Simulation summary

Formula  Space group  Method  Mean atomic volume [Å3/atom]
Sc2CuAl  Fm-3m  r²SCAN+rVV10  18.3
Sc3GaO  Pm-3m  r²SCAN  16.3
ordered Ta0.5Nb0.5SCl  Pm  vdW-DF-cx  19.0
CsSnBr3  R-3c  r²SCAN+rVV10  38.1